Al4GaInSb6 (#156) | PBE | lattice constant a: 4.453 Å | lattice constant c: 21.79 Å | density: 4.541 g/cm³ | mean distance to the nearest neighbour: 2.705 Å | shortest distance from Sb to its first shell of neighbours: 2.684 Å | longest distance from Sb to its first shell of neighbours: 2.857 Å
WHfC2 (#166), uniaxial strain ∥ [1-100]: +1% | PBE | lattice constant a: 3.197 Å | lattice constant c: 15.56 Å | density: 14.06 g/cm³ | mean distance to the nearest neighbour: 2.229 Å | shortest distance from C to its first shell of neighbours: 2.210 Å | longest distance from C to its first shell of neighbours: 2.295 Å
Ta2O5 (Pmm2), +1% biaxial strain in the (001) plane | PBE | lattice constant a: 3.905 Å | lattice constant b: 7.490 Å | lattice constant c: 6.195 Å | density: 8.100 g/cm³ | mean distance to the nearest neighbour: 1.956 Å | shortest distance from O to its first shell of neighbours: 1.929 Å; vs experiment: unstrained Ta2O5 (phase not stated): density = 8.2 g/cm³ (given as specific gravity)
In4YSc3N8 (P3m1) | PBEsol | lattice constant a: 3.590 Å | lattice constant c: 21.72 Å | density: 5.446 g/cm³ | mean distance to the nearest neighbour: 2.128 Å
CuAg2Co3 (#156), -0.8% (0001) biaxial strain | PBE | lattice constant a: 2.651 Å | lattice constant c: 26.38 Å | density: 9.435 g/cm³ | mean distance to the nearest neighbour: 2.547 Å | shortest distance from Ag to its first shell of neighbours: 2.651 Å | longest distance from Ag to its first shell of neighbours: 2.804 Å
Zn2Ru3Gd5 (#199) | PBE+U | lattice constant a: 9.682 Å
Ru4MoNb3 (#47), P = 5 GPa | r2SCAN | lattice constant a: 2.957 Å | lattice constant b: 5.968 Å | lattice constant c: 6.930 Å | density: 10.58 g/cm³ | mean distance to the nearest neighbour: 2.690 Å | shortest distance from Mo to its first shell of neighbours: 2.655 Å
CuS2 (#63), P = 20 GPa | rev-vdW-DF2 | lattice constant a: 3.342 Å | lattice constant b: 10.22 Å | lattice constant c: 4.614 Å | density: 5.380 g/cm³ | mean distance to the nearest neighbour: 2.272 Å | mean distance from the S site to its 4 nearest neighbours: 2.298 Å; vs experiment: CuS2 (pyrite type, Pa-3) at ambient pressure: density = 4.24 g/cm³
ScGeSbTe4 (#160) | r²SCAN+rVV10 | lattice constant a: 4.172 Å | lattice constant c: 41.95 Å | density: 5.907 g/cm³ | mean distance to the nearest neighbour: 2.895 Å | shortest distance from Sb to its first shell of neighbours: 2.943 Å | longest distance from Sb to its first shell of neighbours: 3.262 Å
Al2BiLaO6 (#155) | PBE | lattice constant a: 5.423 Å | lattice constant c: 13.16 Å | density: 7.396 g/cm³ | mean distance to the nearest neighbour: 2.031 Å | shortest distance from O to its first shell of neighbours: 1.926 Å | longest distance from O to its first shell of neighbours: 1.939 Å
InAl5N6 (P3m1), -2.4% biaxial strain in the (0001) plane | LDA | lattice constant a: 3.076 Å | lattice constant c: 15.56 Å | density: 4.348 g/cm³ | mean distance to the nearest neighbour: 1.885 Å | shortest distance from Al to its first shell of neighbours: 1.854 Å | longest distance from Al to its first shell of neighbours: 1.881 Å
ZrN (#194), starting prototype: NiAs | PBEsol | lattice constant a: 3.169 Å | lattice constant c: 5.649 Å | density: 7.113 g/cm³ | mean distance to the nearest neighbour: 2.311 Å | shortest distance from Zr to another atom: 2.311 Å; vs experiment: ZrN (cubic, Fm-3m): density = 7.3 g/cm³ (293 K)
phenacite-type Ge3N4, uniaxial strain ∥ [0001]: -1% | PBE | lattice constant a: 8.138 Å | lattice constant c: 3.080 Å | density: 5.149 g/cm³ | mean distance to the nearest neighbour: 1.847 Å | shortest distance from N to its first shell of neighbours: 1.847 Å | longest distance from N to its first shell of neighbours: 1.863 Å; vs experiment: unstrained Ge3N4 (phase not stated): density = 5.24 g/cm³ (298 K); unstrained Ge3N4 (β, P63/m): a = 8.038, c = 3.074 Å
gray Se | r2SCAN (remark: doubtful) | lattice constant a: 4.454 Å; vs experiment: a = 4.366, c = 4.954 Å (hexagonal A8)
InAuO2 (#194) | PBEsol | lattice constant a: 3.313 Å | lattice constant c: 12.34 Å | density: 9.732 g/cm³ | mean distance to the nearest neighbour: 2.072 Å
Pb2RbCsI6 (#123), P = 3 GPa | PBEsol | lattice constant a: 5.992 Å | lattice constant c: 11.99 Å | density: 5.375 g/cm³ | mean distance to the nearest neighbour: 3.239 Å | shortest distance from Rb to its first shell of neighbours: 4.165 Å | longest distance from Rb to its first shell of neighbours: 4.237 Å
NdSb (I4/mmm) | PBEsol | lattice constant a: 4.466 Å | lattice constant c: 6.304 Å | density: 7.025 g/cm³ | mean distance to the nearest neighbour: 3.152 Å | shortest distance from Sb to its first shell of neighbours: 3.152 Å | longest distance from Sb to its first shell of neighbours: 3.158 Å
PtW4Si7 (#38), P = 4 GPa | r2SCAN | lattice constant a: 9.127 Å | lattice constant b: 4.516 Å | lattice constant c: 7.933 Å | density: 11.45 g/cm³ | mean distance to the nearest neighbour: 2.573 Å | mean distance from the Pt site to its 10 nearest neighbours: 2.644 Å
Y2La2Si3 (#187), P = 3 GPa | r2SCAN | lattice constant a: 4.709 Å | lattice constant c: 10.95 Å | density: 4.264 g/cm³ | mean distance to the nearest neighbour: 2.742 Å | shortest distance from Y to its first shell of neighbours: 2.719 Å | longest distance from Y to its first shell of neighbours: 2.979 Å
Sn2Cu3Mn3 (#187) | PBE | lattice constant a: 5.500 Å | lattice constant c: 4.481 Å | density: 8.386 g/cm³ | mean distance to the nearest neighbour: 2.638 Å
SnFe2Si (#187), P = 9 GPa | PBEsol | lattice constant a: 5.032 Å | lattice constant c: 7.632 Å | density: 7.694 g/cm³ | mean distance to the nearest neighbour: 2.372 Å | shortest distance from Fe to its first shell of neighbours: 2.306 Å | longest distance from Fe to its first shell of neighbours: 2.575 Å
Co3NiSi4 (R3) | PBEsol | lattice constant a: 6.211 Å | lattice constant c: 7.644 Å | density: 6.786 g/cm³ | mean distance to the nearest neighbour: 2.304 Å
SnTiSr2O6 (#87) | PBEsol | lattice constant a: 5.585 Å | lattice constant c: 8.030 Å | density: 5.806 g/cm³ | mean distance to the nearest neighbour: 2.092 Å | shortest distance from Sn to its first shell of neighbours: 2.053 Å | longest distance from Sn to its first shell of neighbours: 2.057 Å
AgMo (#65) | PBEsol | lattice constant a: 3.721 Å | lattice constant b: 3.743 Å | lattice constant c: 4.503 Å | density: 10.79 g/cm³ | mean distance to the nearest neighbour: 2.639 Å | shortest distance from Ag to its first shell of neighbours: 2.639 Å